First-principles data

W3Se2S4 (Cmcm, #63) | r²SCAN+rVV10 | E_f: -0.8 eV per atom
cesium iron ruthenium oxide CsFeRu2O8 (C2/m, #12) | r²SCAN+U | E_f: -1.3 eV per atom
YCl2F (P6_3/mmc, #194) | rev-vdW-DF2 | net spin moment: 0.0 μB per atom
barium tantalum copper phosphide Ba2TaCu3P4 (P4_2/nnm, #134) | HSE | theoretical VBM–CBM gap: 0.1 eV
HoAu2 (Imma) | GGA-PBE | E_f: -0.8 eV per atom
magnesium vanadium fluoride MgV2F6 (P-31m, #162) | r²SCAN+U | mean atomic volume: 12 A^3/atom
K4Cu3MnF12 (P42/mmc) | r²SCAN (remark: the magnetic order is undecided) | maximum magnetic moment on an individual atom: 3.98 Bohr magnetons | Js: 0.13 T | energy change from FM to the most stable non-FM ordering: -74 meV per magnetic atom
calcium manganese oxide CaMnO2 (R-3m, #166) | r²SCAN | crystal density: 4.33 g/cm3 | energy relative to competing phases: 46 meV atom⁻¹ | E_coh: 5.26 eV per atom
Li2CoGeO4 (Pc, #7) | r²SCAN+U | crystal density: 4.00 g/cm3 | energy relative to competing phases: -29 meV atom⁻¹
vanadium nickel phosphide V4NiP (P4/mcc, #124) | r²SCAN | net spin moment: 0.3 μB per atom
MgSO4 (F-43m) | GGA-PBE | E_f: -1.9 eV per atom [lab value: MgSO4 (phase not stated): formation enthalpy -1278 kJ/mol (298 K)]
cadmium chromium fluoride CdCrF4 (I4/mcm, #140), start: HSE06 | spin-polarised G₀W₀@HSE06 | height of the lowest empty d state above the conduction band bottom from one-shot GW on top of HSE06: 2.50 eV